DFT results

NiPdPt in Cmcm by r2SCAN => magnetic moment at the Ni site 1.10 Bohr magnetons, magnetic moment at the Pd site 0.28 Bohr magnetons, magnetic moment at the Pt site 0.38 Bohr magnetons
Y2Mg2Ni15 in R-3m by r2SCAN => magnetic moment at the Y site -0.08 Bohr magnetons
UVP in Pnma by r2SCAN => magnetic moment at the U site 1.03 Bohr magnetons, magnetic moment at the V site -0.03 Bohr magnetons
NaLiUSe3 in C2/m by r2SCAN => magnetic moment at the U site 2.04 Bohr magnetons